Calculated properties

Calculations on the (101) surface of AgAl2CdLiS5 in #21 with r2SCAN+rVV10 yield a surface energy of 0.72 J/m2.

With r²SCAN, we obtain for the (11-22) surface of Al7CuZr4 in #164 a surface energy of 1.84 J/m2.

Calculations on the (010) surface of La2O7SSc2Sr2 in #65 with r²SCAN yield a surface energy of 0.97 J/m2.

With r²SCAN, we obtain for the (010) surface of Hf23N16O24Ti in #25 a surface energy of 1.31 J/m2.

Calculations on the (110) surface of HfMg2O4 in #91 with r2SCAN+rVV10 (remark: may be polar) yield a surface energy of 2.16 J/m2.

Calculations on the (1-11) surface of ClLa4PS10Sc4 in #1 with r²SCAN yield a surface energy of 0.70 J/m2.

Calculations on the (001) surface of Na7CuMo4O16 in P2/m (another cut) with r²SCAN (remark: may be polar) yield a surface energy of 1.21 J/m2.

Calculations on the (0001) surface of B4Re3 in #164 with r²SCAN yield a surface energy of 3.36 J/m2.

With r²SCAN, we obtain for the (221) surface of Ga2NV3 in #213 a surface energy of 1.92 J/m2.

Calculations on the (10-1) surface of Mo15N16 in Cm with r²SCAN yield a surface energy of 2.20 J/m2.

With r²SCAN, we obtain for the (100) surface of La7ThTa7SiO32 in P1 a surface energy of 0.95 J/m2.

Calculations on the (01-11) surface of Ga3O3(PO4) in R3m with r²SCAN yield a surface energy of 1.47 J/m2.

With r²SCAN, we obtain for the (012) surface of Fe7Mn2Si3 in #2 a surface energy of 1.86 J/m2.

With r2SCAN+rVV10, we obtain for the (100) surface of Hg2Cd2TeSe3 in P-4m2 (remark: perhaps lowered by a distortion) a surface energy of 0.40 J/m2.

Calculations on the (11-21) surface of MoN7Ta6 in #144 with r²SCAN yield a surface energy of 3.07 J/m2.

Calculations on the (21-30) surface of VZn4Zr in #186 with r²SCAN yield a surface energy of 1.79 J/m2.

With r²SCAN, we obtain for the (130) surface of CaRh3Si2 in #74 a surface energy of 1.83 J/m2.

With r²SCAN, we obtain for the (111) surface of Cr3In2O12 in #198 (spin polarization neglected) (remark: may be polar) a surface energy of 0.67 J/m2.

Calculations on the (01-12) surface of alpha-gallium orthoarsenate with r²SCAN yield a surface energy of 0.75 J/m2.

With r²SCAN, we obtain for the (111) surface of rubidium aluminate in #227 (alternative termination) a surface energy of 1.07 J/m2.

Calculations on the (21-30) surface of gadolinium monoxide in #194 with r2SCAN+rVV10 yield a surface energy of 1.34 J/m2.

Calculations on the (100) surface of CsCuTe4W in #82 with r²SCAN yield a surface energy of 0.11 J/m2.

Calculations on the (111) surface of LaNbO4 in Pbcn with r2SCAN+rVV10 yield a surface energy of 0.88 J/m2.

With r²SCAN, we obtain for the (101) surface of LiBa2YH4O2 in I4/mmm a surface energy of 0.33 J/m2.